DFT results

Compound; Symmetry; Case; Method; Distance from Cd to its farthest first-shell neighbor [Å]; Strain component in the direction normal to (001) [%]
Cd4Hg2S4TeSe; P1; +1.5% biaxial strain in the (001) plane; r2SCAN; 2.821; -1.461